First-principles data

chalcopyrite cadmium tin arsenide by SevenNet-l3i5+D3(BJ) (machine-learned potential) => lowest zone-center optical phonon frequency (negative if imaginary) 38.62 1/cm
LaIn3 in #221 by PET-OMat-S (machine-learned potential) => lowest zone-center optical phonon frequency (negative if imaginary) 68.30 1/cm
Li3NbS4 in #215 by optB88-vdW => lowest zone-center optical phonon frequency (negative if imaginary) 96.38 1/cm
HgZn3Se2Te2 in Pmm2 by GGA-PBEsol => lowest zone-center optical phonon frequency (negative if imaginary) 22.81 1/cm
ordered Ge0.25Si0.75 in #115, +3% (100) biaxial strain, out-of-plane dimension fixed by GFN1-xTB (tight binding) => lowest zone-center optical phonon frequency (negative if imaginary) 110.4 1/cm
Ga4P3Sb in R3m by GFN1-xTB (tight binding) => lowest zone-center optical phonon frequency (negative if imaginary) 32.72 1/cm
HgTe in P3221, -2% biaxial strain in the (0001) plane by GGA-PBEsol => lowest zone-center optical phonon frequency (negative if imaginary) 35.60 1/cm
In4Al2P3Sb3 in #8 by GGA-PBEsol => lowest zone-center optical phonon frequency (negative if imaginary) 28.09 1/cm